Relaxed structures from a DFT study of C on Si's site near the interface of SiO2 on 4H-SiC(11-20)

They can include metastable forms and reference structures, such as a clean host or a free molecule. Learned potentials proposed many of the starting structures, and made any amorphous part.

A periodic cell (C81H4O57Si105, charge -2), relaxed in r2SCAN:
247
Lattice="10.6618 0 0 0 10.0772 0 0.455 0.5969 26.1351" pbc="T T T"
C 8.11 2.125 0.52
Si 2.812 0.165 0.625
C 2.831 2.089 0.587
C 6.425 9.531 0.616
Si 8.127 0.222 0.716
Si 4.579 5.198 0.726
C 4.558 7.088 0.656
C 10.056 7.233 0.735
Si 6.351 7.635 0.664
Si 1.026 2.646 0.775
Si 6.337 2.737 0.776
C 0.942 4.542 0.776
C 6.346 4.609 0.814
Si 9.928 5.363 0.786
C 1.091 9.525 0.753
Si 1.18 7.68 0.891
Si 9.028 2.742 2.146
Si 0.134 0.183 2.23
Si 5.456 0.164 2.17
Si 3.705 2.681 2.197
C 3.694 4.565 2.241
C 7.278 7.12 2.215
Si 9.054 7.783 2.237
C 3.682 9.629 2.194
C 9.022 9.671 2.224
C 0.127 2.068 2.262
C 5.47 2.052 2.259
C 9.037 4.633 2.262
Si 1.921 5.174 2.295
Si 7.257 5.236 2.315
Si 3.727 7.724 2.257
C 1.99 7.045 2.368
C 2.802 2.073 3.742
C 8.141 2.101 3.717
C 6.364 9.631 3.722
Si 2.809 0.181 3.758
Si 8.135 0.209 3.765
Si 1.021 2.694 3.805
Si 6.358 2.699 3.797
C 1.029 4.575 3.817
C 6.363 4.588 3.812
Si 4.591 5.21 3.798
Si 9.92 5.225 3.81
C 4.621 7.112 3.773
C 9.925 7.128 3.776
Si 1.045 7.731 3.831
Si 6.389 7.745 3.77
C 1.035 9.622 3.762
Si 0.14 0.181 5.319
Si 5.471 0.188 5.297
C 0.137 2.072 5.326
C 5.472 2.079 5.321
Si 3.696 2.701 5.31
Si 9.023 2.71 5.305
C 3.704 4.589 5.326
C 9.033 4.595 5.319
C 1.933 7.111 5.344
C 7.263 7.121 5.299
Si 3.71 7.736 5.321
Si 9.033 7.745 5.322
C 3.696 9.627 5.292
C 9.021 9.638 5.295
Si 1.932 5.214 5.353
Si 7.252 5.22 5.361
Si 8.128 0.19 6.846
C 2.806 2.077 6.841
C 8.128 2.076 6.831
C 4.595 7.114 6.842
C 9.926 7.115 6.844
Si 6.367 7.744 6.843
C 1.028 9.626 6.849
C 6.352 9.637 6.829
Si 2.806 0.182 6.851
Si 1.026 2.701 6.879
Si 6.359 2.725 6.881
C 1.049 4.588 6.873
C 6.383 4.603 6.884
Si 4.614 5.215 6.886
Si 9.929 5.212 6.864
Si 1.038 7.735 6.878
C 7.258 7.132 8.348
Si 5.467 0.194 8.395
C 5.471 2.099 8.417
C 10.789 2.07 8.403
Si 3.692 2.705 8.405
Si 9.015 2.701 8.388
C 3.729 4.589 8.422
C 9.051 4.564 8.35
Si 1.936 5.213 8.434
C 1.933 7.114 8.397
Si 3.707 7.729 8.391
Si 9.027 7.745 8.389
C 3.691 9.624 8.38
C 9.015 9.634 8.373
Si 10.791 10.261 8.4
Si 7.316 5.254 8.509
C 2.771 2.06 9.911
C 8.107 2.067 9.918
C 1.01 4.589 9.937
Si 9.839 5.233 9.912
C 4.595 7.099 9.908
C 9.942 7.12 9.896
Si 1.034 7.734 9.935
Si 6.38 7.721 9.896
C 1.007 9.63 9.934
C 6.342 9.612 9.917
Si 2.783 10.248 9.928
Si 8.11 10.256 9.923
Si 0.994 2.711 9.96
Si 6.352 2.742 9.999
C 6.455 4.638 10.031
Si 4.643 5.203 10.002
C 7.62 5.442 10.789
C 7.332 6.915 11.315
C 8.877 4.642 11.387
Si 3.694 7.689 11.44
Si 9.038 7.714 11.426
C 8.983 9.605 11.446
C 5.424 2.039 11.496
C 10.717 2.105 11.508
Si 3.656 2.67 11.453
Si 8.923 2.743 11.471
C 3.668 4.546 11.485
Si 1.9 5.194 11.484
C 1.912 7.093 11.462
C 3.661 9.584 11.456
Si 5.432 10.228 11.465
Si 10.747 10.268 11.475
C 2.694 2.015 12.923
Si 9.827 5.216 12.94
C 4.621 6.974 12.897
Si 6.391 7.568 12.896
C 8.033 2.013 12.997
C 0.996 4.611 13.035
C 9.913 7.098 12.995
Si 1.034 7.72 13.006
C 6.297 9.526 12.96
C 0.964 9.604 13.007
Si 2.736 10.212 12.987
Si 8.047 10.195 12.979
Si 0.973 2.719 13.059
Si 6.273 2.681 13.079
Si 4.578 5.086 13.051
C 6.23 4.448 13.26
Si 8.921 2.707 14.434
Si 3.827 7.625 14.382
Si 3.523 2.552 14.466
C 8.982 4.58 14.49
Si 7.199 5.219 14.527
C 7.229 7.094 14.498
C 2.031 7.174 14.529
Si 8.97 7.667 14.516
C 3.69 9.465 14.46
C 8.952 9.525 14.466
Si 10.658 10.195 14.51
C 5.299 1.947 14.576
C 10.673 2.014 14.584
C 3.623 4.46 14.627
Si 1.92 5.287 14.606
Si 5.425 10.146 14.564
H 8.452 9.909 15.363
H 2.818 2.019 15.649
O 4.71 7.218 15.74
O 0.892 5.047 15.848
O 3.034 9.445 15.797
O 6.163 9.397 15.837
O 5.48 2.676 15.851
Si 9.946 5.291 15.907
O 9.652 6.908 15.86
Si 6.261 7.747 15.949
Si 1.754 8.383 15.936
O 0.533 9.448 15.869
O 8.411 2.303 15.972
O 0.299 2.409 15.999
Si 4.987 4.269 15.953
O 6.418 5.056 16.005
Si 9.641 2.792 16.929
O 9.546 4.405 17.233
O 1.639 7.599 17.348
O 4.312 4.541 17.416
O 6.903 7.468 17.439
O 9.656 2.053 18.344
Si 1.719 7.78 18.934
Si 7.142 8.118 18.899
Si 4.544 4.247 18.96
O 8.593 8.863 18.975
O 3.304 7.998 19.226
O 5.845 9.068 19.157
O 4.061 2.76 19.317
O 6.105 4.34 19.367
O 0.627 8.912 19.362
O 3.648 10.393 19.653
O 1.382 6.468 19.84
Si 9.297 2.105 19.905
O 3.711 5.26 19.892
Si 4.392 9.003 19.853
Si 9.824 9.202 19.993
O 7.747 2.449 20.167
O 7.176 7.096 20.156
Si 3.302 1.731 20.26
O 1.718 2.022 20.252
O 9.672 0.654 20.47
Si 6.862 3.703 20.644
O 10.15 3.192 20.743
Si 2.45 5.693 20.788
Si 0.975 2.984 21.315
O 7.738 4.867 21.328
O 1.706 4.417 21.431
O 9.722 8.396 21.386
O 4.597 8.633 21.416
Si 7.171 6.352 21.587
O 3.718 1.768 21.822
O 5.801 3.256 21.76
O 3.019 6.599 22.015
O 5.656 6.344 22.177
Si 4.407 7.356 22.387
Si 5.003 2.211 22.674
O 8.106 7.004 22.737
O 1.01 2.296 22.794
Si 8.989 8.353 22.816
O 5.915 0.931 22.985
O 7.998 9.585 23.129
Si 7.205 0.671 23.925
O 8.09 2.035 23.926
O 4.405 7.889 23.909
O 4.543 2.902 24.047
O 10.136 8.286 23.965
O 10.051 3.781 24.051
Si 0.868 3.137 24.168
O 2.237 4.021 24.336
O 7.604 4.57 24.434
Si 8.653 3.311 24.754
Si 3.647 3.671 25.133
Si 3.969 8.355 25.384
Si 10.308 8.986 25.408
O 6.484 10.481 25.379
O 4.327 5.102 25.533
Si 7.776 5.803 25.509
O 7.455 7.428 25.461
O 0.973 9.965 25.523
O 3.878 9.996 25.479
O 9.153 10.123 25.522
O 0.769 2.46 25.638
H 6.026 2.898 25.742
O 9.387 5.664 25.676
O 2.477 7.752 25.701
H 1.926 5.536 26.042

A periodic cell (C81H4O57Si105, charge -2), relaxed in r2SCAN:
247
Lattice="10.6618 0 0 0 10.0772 0 0.455 0.5969 26.1351" pbc="T T T"
C 8.089 2.105 0.516
Si 2.792 0.144 0.625
C 2.809 2.068 0.577
C 6.405 9.509 0.613
Si 8.105 0.201 0.717
Si 4.556 5.178 0.72
C 4.538 7.068 0.657
C 10.036 7.212 0.738
Si 6.331 7.613 0.663
Si 1.004 2.623 0.768
Si 6.313 2.714 0.765
C 0.916 4.52 0.773
C 6.321 4.586 0.801
Si 9.904 5.341 0.786
C 1.074 9.504 0.758
Si 1.162 7.658 0.892
Si 9.004 2.719 2.144
Si 5.434 0.137 2.168
Si 0.112 0.16 2.232
C 5.446 2.025 2.246
Si 3.681 2.657 2.188
C 3.667 4.54 2.23
C 7.255 7.096 2.214
Si 9.032 7.759 2.24
C 3.66 9.604 2.193
C 8.999 9.647 2.226
C 0.103 2.044 2.255
C 9.01 4.61 2.261
Si 1.893 5.149 2.292
Si 7.23 5.211 2.302
Si 3.705 7.7 2.258
C 1.968 7.02 2.37
C 2.776 2.046 3.732
C 8.116 2.076 3.715
C 6.342 9.601 3.721
Si 2.787 0.154 3.757
Si 8.113 0.182 3.768
Si 0.994 2.668 3.801
Si 6.332 2.669 3.784
C 0.997 4.55 3.812
C 6.329 4.558 3.787
Si 4.559 5.184 3.785
Si 9.89 5.2 3.813
C 4.596 7.085 3.772
C 9.899 7.103 3.781
Si 1.021 7.706 3.833
Si 6.365 7.717 3.773
C 1.012 9.596 3.764
Si 5.451 0.15 5.299
Si 0.117 0.157 5.321
C 0.109 2.047 5.322
C 5.446 2.041 5.303
Si 3.667 2.669 5.299
Si 8.996 2.683 5.305
C 3.663 4.558 5.305
C 8.995 4.569 5.323
Si 1.89 5.188 5.35
Si 7.216 5.188 5.328
C 1.905 7.086 5.348
C 7.238 7.087 5.303
Si 3.686 7.707 5.323
Si 9.006 7.719 5.329
C 3.674 9.596 5.291
C 8.998 9.612 5.299
C 2.773 2.046 6.826
C 8.109 2.055 6.837
C 6.331 4.557 6.82
C 4.571 7.081 6.842
C 6.342 9.587 6.83
Si 8.112 0.161 6.857
Si 0.998 2.679 6.874
Si 6.324 2.672 6.865
C 0.984 4.566 6.865
Si 4.556 5.18 6.863
Si 9.874 5.198 6.879
C 9.897 7.097 6.856
Si 1.011 7.716 6.884
Si 6.35 7.7 6.865
C 1.006 9.606 6.852
Si 2.788 10.231 6.851
C 5.437 2.006 8.379
C 10.772 2.063 8.409
Si 3.671 2.676 8.378
Si 8.991 2.691 8.407
C 3.623 4.562 8.369
C 8.992 4.573 8.396
Si 1.868 5.197 8.418
Si 7.193 5.164 8.418
C 1.901 7.097 8.403
C 7.247 7.069 8.378
Si 3.689 7.703 8.395
Si 9.004 7.718 8.407
C 3.671 9.591 8.381
C 9.003 9.611 8.386
Si 5.459 10.201 8.4
Si 10.776 10.248 8.405
C 6.261 4.523 9.786
C 2.771 2.064 9.906
C 8.1 2.064 9.933
Si 6.325 2.741 9.917
Si 4.604 5.167 9.898
C 4.585 7.071 9.899
C 9.908 7.117 9.937
Si 1.02 7.732 9.946
C 6.36 9.544 9.944
C 1.004 9.631 9.941
Si 2.786 10.248 9.926
Si 8.109 10.245 9.938
Si 0.993 2.708 9.965
C 0.969 4.591 9.968
Si 9.82 5.223 9.977
Si 6.398 7.584 9.98
Si 3.683 2.7 11.429
C 3.693 4.575 11.438
Si 3.721 7.718 11.423
C 5.451 2.067 11.463
C 10.747 2.129 11.524
Si 8.954 2.772 11.474
C 8.907 4.676 11.547
Si 1.931 5.221 11.486
C 1.939 7.12 11.463
Si 9.064 7.736 11.509
C 3.686 9.613 11.454
C 9.009 9.63 11.469
Si 5.459 10.257 11.452
Si 10.772 10.292 11.487
C 7.364 6.937 11.579
C 7.655 5.473 12.148
C 2.748 2.064 12.916
C 6.494 4.652 12.912
Si 4.691 5.19 12.923
C 4.685 7.07 12.891
C 8.099 2.077 13.012
Si 6.366 2.771 12.977
Si 9.922 5.274 13.003
C 10.001 7.153 13.043
Si 1.099 7.774 13.017
Si 6.433 7.761 12.978
C 1.019 9.655 13.014
C 6.329 9.652 12.988
Si 2.785 10.266 12.987
Si 8.099 10.261 12.997
Si 1.03 2.769 13.068
C 1.103 4.657 13.067
Si 3.61 2.653 14.417
Si 7.389 5.371 14.367
Si 3.897 7.71 14.387
C 5.396 2.101 14.53
Si 8.995 2.767 14.46
C 3.805 4.547 14.549
C 9.113 4.617 14.535
C 2.116 7.244 14.532
C 7.297 7.228 14.54
C 3.755 9.559 14.476
C 9.015 9.601 14.484
Si 10.723 10.253 14.517
C 10.744 2.063 14.596
Si 2.046 5.355 14.582
Si 9.056 7.741 14.552
Si 5.481 10.272 14.566
H 8.525 9.988 15.384
H 2.92 2.157 15.626
O 4.78 7.309 15.746
O 1.036 5.097 15.845
O 6.523 5.069 15.797
O 3.087 9.524 15.806
O 5.529 2.742 15.855
Si 5.09 4.35 15.927
Si 10.079 5.338 15.93
O 9.751 6.954 15.883
Si 1.821 8.444 15.941
O 0.589 9.495 15.874
O 6.208 9.522 15.852
O 8.482 2.362 15.996
O 0.377 2.452 16.01
Si 6.318 7.866 15.968
Si 9.724 2.843 16.944
O 9.687 4.456 17.264
O 1.706 7.655 17.348
O 4.444 4.657 17.389
O 6.934 7.538 17.453
O 9.705 2.086 18.351
Si 4.593 4.288 18.932
Si 1.762 7.809 18.938
Si 7.181 8.161 18.922
O 8.63 8.906 18.994
O 4.04 2.812 19.233
O 5.888 9.108 19.199
O 3.342 8.03 19.251
O 6.145 4.326 19.368
O 0.664 8.93 19.377
O 3.696 10.435 19.622
O 1.422 6.478 19.813
Si 9.341 2.13 19.91
O 3.765 5.298 19.87
Si 4.425 9.044 19.872
Si 9.865 9.231 20.009
Si 3.322 1.775 20.206
O 1.732 2.038 20.221
O 7.787 2.451 20.178
O 7.217 7.109 20.151
O 9.73 0.685 20.482
O 10.183 3.231 20.741
Si 6.898 3.702 20.653
Si 2.492 5.709 20.765
Si 1.01 3.002 21.299
O 7.763 4.878 21.327
O 1.765 4.423 21.405
O 9.744 8.418 21.396
O 4.607 8.678 21.439
Si 7.193 6.362 21.58
O 3.739 1.822 21.766
O 5.84 3.263 21.773
O 3.042 6.619 21.995
O 5.674 6.371 22.157
Si 4.423 7.378 22.383
Si 5.009 2.222 22.661
O 8.127 7.002 22.734
O 1.028 2.307 22.774
Si 8.995 8.358 22.818
O 5.896 0.926 22.98
O 7.985 9.577 23.123
Si 7.185 0.658 23.922
O 8.073 2.019 23.923
O 4.405 7.878 23.915
O 4.52 2.897 24.03
O 10.034 3.758 24.039
O 10.134 8.28 23.969
Si 0.855 3.127 24.158
O 2.217 4.02 24.337
O 7.589 4.553 24.423
Si 8.638 3.294 24.75
Si 3.627 3.657 25.126
Si 3.953 8.338 25.387
Si 10.292 8.97 25.416
O 6.465 10.46 25.374
O 4.307 5.087 25.524
Si 7.755 5.784 25.501
O 7.435 7.408 25.457
O 0.956 9.947 25.529
O 3.859 9.978 25.479
O 9.136 10.104 25.523
O 0.753 2.44 25.624
H 6.006 2.876 25.728
O 9.366 5.642 25.674
O 2.46 7.734 25.701
H 1.9 5.516 26.041

A periodic cell (C81H4O57Si105, charge -1, net moment 1 μB), relaxed in r2SCAN:
247
Lattice="10.6618 0 0 0 10.0772 0 0.455 0.5969 26.1351" pbc="T T T"
C 8.109 2.124 0.52
Si 2.81 0.164 0.621
C 2.83 2.087 0.586
C 6.424 9.53 0.614
Si 8.125 0.221 0.712
Si 4.577 5.198 0.721
C 4.556 7.087 0.656
C 10.055 7.232 0.735
Si 6.348 7.634 0.66
Si 1.026 2.644 0.77
Si 6.336 2.735 0.77
C 0.94 4.541 0.776
C 6.343 4.607 0.813
Si 9.927 5.362 0.782
C 1.09 9.524 0.752
Si 1.179 7.679 0.887
Si 9.027 2.74 2.139
Si 0.132 0.182 2.225
Si 5.454 0.162 2.164
Si 3.703 2.68 2.19
C 3.692 4.564 2.24
C 7.276 7.119 2.215
Si 9.053 7.782 2.232
C 3.68 9.628 2.193
C 9.02 9.669 2.225
C 5.468 2.05 2.258
C 0.126 2.067 2.261
C 9.035 4.632 2.263
Si 1.919 5.173 2.29
Si 7.256 5.235 2.308
Si 3.725 7.723 2.251
C 1.989 7.044 2.368
C 2.801 2.072 3.742
C 8.14 2.1 3.718
C 6.363 9.629 3.723
Si 2.807 0.179 3.752
Si 8.134 0.207 3.76
Si 1.02 2.692 3.799
Si 6.358 2.695 3.789
C 1.027 4.574 3.817
C 6.359 4.585 3.812
Si 4.587 5.211 3.789
Si 9.919 5.224 3.805
C 4.619 7.111 3.773
C 9.923 7.127 3.777
Si 1.044 7.731 3.825
Si 6.386 7.744 3.764
C 1.034 9.621 3.762
Si 0.141 0.18 5.313
Si 5.469 0.182 5.291
C 0.137 2.071 5.326
C 5.47 2.074 5.319
Si 3.693 2.697 5.303
Si 9.024 2.706 5.296
C 3.7 4.587 5.324
C 9.031 4.593 5.324
Si 1.927 5.214 5.346
Si 7.253 5.221 5.342
C 1.931 7.11 5.345
C 7.261 7.119 5.301
Si 3.707 7.736 5.314
Si 9.032 7.746 5.316
C 3.695 9.626 5.292
C 9.02 9.637 5.296
Si 2.807 0.181 6.847
Si 8.131 0.187 6.842
C 2.807 2.076 6.842
C 8.13 2.078 6.832
C 4.593 7.113 6.842
C 9.925 7.117 6.844
Si 6.366 7.744 6.84
C 1.028 9.627 6.85
C 6.353 9.635 6.832
Si 1.027 2.698 6.873
Si 6.355 2.703 6.871
C 1.046 4.587 6.876
C 6.366 4.589 6.869
Si 4.595 5.217 6.874
Si 9.928 5.219 6.86
Si 1.039 7.737 6.874
C 5.475 2.1 8.421
C 10.787 2.074 8.402
Si 3.692 2.7 8.402
Si 9.013 2.7 8.388
C 3.734 4.588 8.425
C 9.036 4.584 8.368
Si 1.94 5.216 8.427
Si 7.272 5.229 8.406
C 1.931 7.115 8.399
C 7.26 7.117 8.352
Si 3.706 7.734 8.387
Si 9.03 7.743 8.383
C 3.691 9.626 8.381
C 9.015 9.631 8.374
Si 5.469 10.265 8.397
Si 10.791 10.26 8.395
C 2.774 2.06 9.911
C 8.112 2.065 9.917
C 1.022 4.581 9.943
Si 9.902 5.223 9.907
C 4.594 7.105 9.908
C 9.936 7.112 9.898
Si 1.034 7.737 9.935
Si 6.378 7.708 9.901
C 1.004 9.632 9.935
C 6.348 9.602 9.921
Si 2.785 10.248 9.928
Si 8.114 10.249 9.921
Si 0.998 2.698 9.96
Si 6.364 2.739 9.997
C 6.497 4.673 10.04
Si 4.642 5.218 9.998
C 7.483 5.37 11.057
C 7.32 6.91 11.349
C 8.858 4.669 11.38
Si 3.696 7.699 11.443
Si 9.041 7.707 11.438
C 8.981 9.599 11.447
C 5.431 2.05 11.49
C 10.717 2.109 11.51
Si 3.658 2.672 11.452
Si 8.924 2.739 11.468
C 3.682 4.549 11.479
Si 1.913 5.201 11.489
C 1.915 7.098 11.461
C 3.664 9.592 11.457
Si 5.436 10.233 11.463
Si 10.747 10.266 11.478
C 2.7 2.022 12.921
Si 9.844 5.232 12.948
C 4.624 6.985 12.899
Si 6.384 7.6 12.916
C 8.041 2.023 12.993
C 1.005 4.615 13.032
C 9.921 7.108 12.999
Si 1.042 7.729 13.012
C 6.298 9.543 12.963
C 0.968 9.611 13.007
Si 2.74 10.219 12.991
Si 8.052 10.201 12.982
Si 0.979 2.722 13.064
Si 6.28 2.685 13.078
Si 4.583 5.097 13.052
C 6.249 4.465 13.226
Si 8.929 2.712 14.436
Si 3.83 7.636 14.389
Si 3.528 2.561 14.467
C 8.988 4.586 14.479
Si 7.207 5.23 14.522
C 7.232 7.105 14.499
C 2.037 7.181 14.531
Si 8.975 7.677 14.524
C 3.692 9.476 14.465
C 8.956 9.535 14.468
Si 10.663 10.201 14.515
C 5.306 1.961 14.575
C 10.68 2.02 14.587
C 3.636 4.468 14.624
Si 1.93 5.297 14.61
Si 5.426 10.158 14.573
H 8.457 9.918 15.366
H 2.822 2.028 15.648
O 4.716 7.225 15.74
O 0.897 5.046 15.842
O 6.168 9.406 15.837
O 3.037 9.451 15.799
O 5.478 2.682 15.853
Si 9.953 5.295 15.908
O 9.658 6.91 15.856
Si 1.758 8.386 15.948
O 0.536 9.45 15.868
O 8.412 2.31 15.965
O 0.299 2.414 15.999
Si 4.981 4.273 15.973
O 6.416 5.051 15.982
Si 6.264 7.757 15.961
Si 9.64 2.792 16.935
O 9.542 4.408 17.223
O 1.64 7.594 17.349
O 4.314 4.554 17.424
O 6.911 7.466 17.437
O 9.651 2.054 18.345
Si 1.72 7.776 18.941
Si 7.146 8.114 18.906
Si 4.542 4.248 18.974
O 8.595 8.86 18.973
O 5.844 9.06 19.15
O 3.304 7.999 19.221
O 4.046 2.764 19.31
O 6.106 4.331 19.365
O 0.626 8.908 19.358
O 3.656 10.394 19.646
O 1.383 6.463 19.841
Si 9.295 2.101 19.911
O 3.716 5.267 19.9
Si 4.393 9.001 19.853
Si 9.825 9.197 19.994
O 7.745 2.442 20.168
O 7.178 7.09 20.157
Si 3.298 1.727 20.257
O 1.712 2.012 20.251
O 9.674 0.649 20.468
Si 6.861 3.697 20.647
O 10.15 3.19 20.742
Si 2.449 5.69 20.795
Si 0.975 2.978 21.314
O 7.737 4.861 21.33
O 1.71 4.409 21.431
O 9.72 8.39 21.385
O 4.598 8.63 21.414
Si 7.17 6.346 21.59
O 3.713 1.767 21.818
O 5.797 3.252 21.759
O 3.016 6.599 22.02
O 5.654 6.34 22.177
Si 4.407 7.353 22.385
Si 5 2.206 22.671
O 8.105 6.998 22.741
O 1.008 2.291 22.793
Si 8.988 8.348 22.816
O 5.91 0.926 22.984
O 7.997 9.58 23.131
Si 7.201 0.666 23.921
O 8.087 2.031 23.927
O 4.408 7.887 23.908
O 4.541 2.896 24.046
O 10.135 8.28 23.965
O 10.049 3.779 24.051
Si 0.865 3.133 24.165
O 2.233 4.019 24.339
O 7.599 4.567 24.434
Si 8.65 3.308 24.747
Si 3.646 3.669 25.127
Si 3.968 8.354 25.379
Si 10.308 8.984 25.403
O 6.482 10.478 25.378
O 4.324 5.1 25.532
Si 7.774 5.802 25.503
O 7.454 7.426 25.462
O 0.975 9.961 25.523
O 3.878 9.994 25.479
O 9.155 10.121 25.523
O 0.766 2.457 25.638
H 6.022 2.892 25.741
O 9.384 5.661 25.677
O 2.478 7.749 25.702
H 1.923 5.534 26.041

A periodic cell (C81H4O57Si105, charge -1, net moment 1 μB), relaxed in r2SCAN:
247
Lattice="10.6618 0 0 0 10.0772 0 0.455 0.5969 26.1351" pbc="T T T"
C 8.1 2.119 0.525
Si 2.802 0.16 0.625
C 2.821 2.084 0.588
C 6.415 9.524 0.619
Si 8.116 0.215 0.718
Si 4.569 5.194 0.731
C 4.549 7.083 0.66
C 10.046 7.226 0.741
Si 6.341 7.628 0.67
Si 1.016 2.639 0.774
Si 6.327 2.729 0.778
C 0.931 4.536 0.785
C 6.335 4.601 0.828
Si 9.918 5.356 0.795
C 1.083 9.518 0.757
Si 1.172 7.674 0.891
Si 9.017 2.734 2.147
Si 0.123 0.175 2.23
Si 5.445 0.155 2.17
Si 3.694 2.674 2.195
C 3.683 4.558 2.248
C 7.267 7.112 2.226
Si 9.044 7.776 2.241
C 3.671 9.622 2.197
C 9.011 9.663 2.23
C 5.459 2.043 2.264
C 0.117 2.06 2.264
C 9.025 4.625 2.276
Si 1.909 5.167 2.3
Si 7.246 5.229 2.327
Si 3.716 7.717 2.257
C 1.979 7.038 2.373
C 2.791 2.064 3.744
C 8.13 2.092 3.723
C 6.354 9.62 3.727
Si 2.798 0.172 3.756
Si 8.125 0.199 3.766
Si 1.009 2.684 3.804
Si 6.348 2.687 3.797
C 1.015 4.566 3.826
C 6.348 4.578 3.834
Si 4.576 5.204 3.8
Si 9.907 5.217 3.82
C 4.609 7.104 3.779
C 9.912 7.119 3.786
Si 1.033 7.723 3.832
Si 6.377 7.736 3.777
C 1.024 9.613 3.766
Si 0.129 0.171 5.318
Si 5.462 0.171 5.297
C 0.125 2.063 5.329
C 5.461 2.066 5.322
Si 3.683 2.688 5.305
Si 9.012 2.697 5.304
C 3.688 4.578 5.331
C 9.017 4.584 5.341
C 7.25 7.108 5.317
Si 3.698 7.728 5.321
Si 9.021 7.736 5.327
C 3.685 9.617 5.294
C 9.01 9.628 5.301
Si 1.913 5.207 5.355
Si 7.24 5.213 5.374
C 1.92 7.103 5.351
Si 2.795 0.171 6.847
Si 8.121 0.174 6.85
C 2.792 2.067 6.839
C 8.12 2.069 6.838
C 4.582 7.104 6.847
C 6.346 9.618 6.834
Si 1.015 2.689 6.875
Si 6.343 2.694 6.876
C 1.027 4.578 6.885
C 6.351 4.582 6.917
Si 4.578 5.21 6.883
Si 9.909 5.214 6.879
C 9.913 7.108 6.855
Si 1.026 7.729 6.88
Si 6.359 7.728 6.864
C 1.017 9.618 6.851
C 5.45 2.072 8.396
C 10.781 2.067 8.406
Si 3.681 2.692 8.389
Si 9.005 2.689 8.394
C 3.707 4.579 8.425
C 9.015 4.576 8.392
Si 1.908 5.212 8.435
C 1.917 7.106 8.404
C 7.248 7.108 8.389
Si 3.698 7.723 8.393
Si 9.016 7.729 8.399
C 3.679 9.614 8.378
C 9.01 9.616 8.378
Si 10.783 10.249 8.398
Si 5.454 10.256 8.385
Si 7.252 5.216 8.479
C 8.115 2.044 9.914
C 2.775 2.061 9.903
C 4.598 7.101 9.904
C 9.911 7.108 9.921
Si 1.016 7.728 9.938
C 1.007 9.623 9.932
C 6.33 9.637 9.903
Si 2.784 10.243 9.921
Si 8.114 10.239 9.924
Si 0.998 2.695 9.959
Si 6.349 2.673 9.962
C 0.98 4.581 9.962
Si 4.638 5.211 9.975
Si 9.837 5.215 9.952
Si 6.388 7.735 9.955
C 6.453 4.557 10.096
Si 3.663 2.677 11.433
C 8.822 4.557 11.441
C 7.244 4.712 11.449
C 7.283 7.248 11.431
Si 3.705 7.711 11.426
C 5.428 2.05 11.485
C 10.762 2.09 11.511
Si 8.968 2.676 11.46
C 3.681 4.559 11.452
Si 1.914 5.212 11.471
C 1.925 7.104 11.456
Si 9.002 7.747 11.452
C 3.67 9.6 11.455
C 9.023 9.645 11.452
Si 5.438 10.245 11.459
Si 10.775 10.27 11.476
C 6.471 4.557 12.811
C 2.723 2.032 12.907
Si 4.651 5.164 12.935
Si 9.877 5.235 12.922
C 4.656 7.037 12.887
Si 6.404 7.744 12.903
C 8.078 2.026 12.998
Si 6.332 2.675 13.027
C 1.038 4.621 13.017
C 9.943 7.115 12.987
Si 1.058 7.74 13
C 0.994 9.619 13.009
C 6.288 9.647 13.003
Si 2.76 10.228 12.99
Si 8.075 10.217 12.981
Si 1.004 2.727 13.054
Si 3.562 2.593 14.421
Si 8.962 2.727 14.43
Si 7.302 5.306 14.359
Si 3.864 7.669 14.382
C 3.74 4.496 14.537
C 9.034 4.605 14.455
C 2.073 7.203 14.519
C 7.263 7.16 14.474
Si 9.015 7.7 14.506
C 3.72 9.514 14.483
C 8.984 9.553 14.465
Si 10.69 10.213 14.509
C 5.345 2.037 14.58
C 10.709 2.033 14.584
Si 1.981 5.325 14.557
Si 5.446 10.222 14.582
H 8.487 9.925 15.368
H 2.842 2.107 15.614
O 6.425 4.947 15.693
O 4.76 7.245 15.726
O 0.961 5.044 15.798
O 9.704 6.924 15.838
O 3.057 9.464 15.812
O 6.196 9.451 15.84
O 5.405 2.674 15.915
Si 4.977 4.283 15.941
Si 10.012 5.314 15.881
Si 6.3 7.801 15.941
Si 1.778 8.397 15.944
O 0.558 9.463 15.865
O 8.436 2.349 15.961
O 0.327 2.423 15.998
Si 9.672 2.816 16.929
O 9.602 4.436 17.201
O 1.653 7.597 17.34
O 4.412 4.664 17.402
O 6.936 7.454 17.413
O 9.661 2.085 18.34
Si 1.722 7.796 18.932
Si 7.166 8.097 18.89
Si 4.568 4.309 18.958
O 8.604 8.861 18.963
O 5.863 9.033 19.136
O 3.291 8.072 19.218
O 3.959 2.864 19.27
O 0.621 8.916 19.346
O 6.129 4.309 19.361
O 3.776 10.469 19.605
O 1.406 6.474 19.828
Si 4.416 9.034 19.844
Si 9.317 2.118 19.91
O 3.78 5.368 19.871
Si 9.826 9.207 19.99
O 7.204 7.068 20.134
Si 3.311 1.765 20.228
O 1.711 1.961 20.249
O 7.768 2.447 20.183
O 9.685 0.661 20.455
O 10.181 3.206 20.732
Si 6.878 3.697 20.657
Si 2.487 5.71 20.772
Si 1.007 2.973 21.297
O 7.745 4.865 21.339
O 1.79 4.385 21.364
O 9.721 8.408 21.384
O 4.595 8.657 21.408
Si 7.18 6.353 21.584
O 3.722 1.805 21.79
O 5.807 3.26 21.764
O 3.023 6.612 22.015
O 5.661 6.367 22.16
Si 4.412 7.376 22.379
Si 4.997 2.218 22.671
O 8.11 7.007 22.733
O 1.022 2.313 22.787
Si 8.987 8.36 22.816
O 5.897 0.931 22.988
O 7.989 9.586 23.129
Si 7.189 0.667 23.926
O 8.073 2.032 23.932
O 4.406 7.897 23.906
O 4.527 2.904 24.042
O 10.038 3.774 24.049
O 10.13 8.286 23.966
Si 0.859 3.141 24.166
O 2.223 4.033 24.344
O 7.59 4.566 24.444
Si 8.642 3.307 24.756
Si 3.636 3.672 25.132
Si 3.962 8.352 25.382
Si 10.3 8.981 25.41
O 6.473 10.471 25.382
O 4.319 5.099 25.539
Si 7.766 5.796 25.519
O 7.448 7.419 25.471
O 0.966 9.958 25.528
O 3.869 9.992 25.482
O 9.146 10.117 25.527
O 0.761 2.457 25.635
H 6.013 2.89 25.746
O 9.377 5.65 25.689
O 2.472 7.746 25.704
H 1.912 5.532 26.052
